DFT results

formula	space group	functional	result	measured
Cu₅Sc	F4̄3m	r2SCAN meta-GGA	RMS Fermi velocity vF,rms 3.72 10⁵ m/s; ħω_p,a 4.09 eV; plasma frequency for light polarized along b 4.09 eV; unscreened plasma frequency along c 4.09 eV	-
hexagonal O₃TiZn	-	G0W0 with spin-orbit coupling	calculated band-gap energy 5.07 eV	band gap = 3.1 eV